HSE06+D3 run on monoclinic benzene (C₆H₆) finished: lattice constant a = 5.623 Å, lattice constant b = 5.560 Å, lattice constant c = 7.860 Å, density = 1.133 g/cm³, mean distance to the nearest neighbour = 1.083 Å, β of the conventional cell = 111.3 °
DFT-PBEsol run on MoCo₃ (P-6m2, No. 187) finished: orbital moment of the most magnetic element = 0.077 μB
RPA@PBEsol run on MoMnFeGa (F-43m) (remark: doubtful: it includes the strain energy of another functional's geometry) finished: formation energy = -0.1 eV/atom
DFT-HSE06 run on Co₂Sb₃ (R-3c, No. 167) (remark: doubtful: it includes the strain energy of another functional's geometry) finished: formation energy = 0.0 eV/atom